DFT results

Ag7Al (I4/mmm), (100) surface, 8.1 Å film | EV93 | work function 3.74 eV
Li8N2Te (#109), Bi at the Te position, 1 in 4 | DD-r2SCANH | calculated largest eigenvalue gap in the neighborhood of the Fermi level 3.123 eV | calculated energy gap between occupied and unoccupied states 0.000 eV | largest single-site spin moment (m_max) 0.170 μ_B
Ga6PAs5 (#5) | r²SCAN | average volume per atom 22.3 A^3/atom
strontium peroxide (#63), Bi at the Sr position, 1 in 12 | PBEsol | total magnetization of the cell 1 μ_B | largest single-site spin moment (m_max) 0.265 μ_B
indium phosphate (#141), Cd at the In position, 1 in 6 | r²SCAN | total magnetization of the cell 1 μ_B | largest single-site spin moment (m_max) 0.082 μ_B
Ag3Te (P63/mmc), (10-11) surface, 10.6 Å film | r2SCAN+SOC | work function 4.54 eV
Mg2GeO4 (Fddd) | DD-r2SCANH | calculated largest eigenvalue gap in the neighborhood of the Fermi level 6.831 eV | calculated energy gap between occupied and unoccupied states 6.831 eV [experiment: Mg2GeO4 (spinel, Fd-3m): optical gap = 5.1 eV (film, spectroscopic ellipsometry)]
SrLa7 (Immm) | SevenNet-0 (machine-learned potential) | average volume per atom 39.6 A^3/atom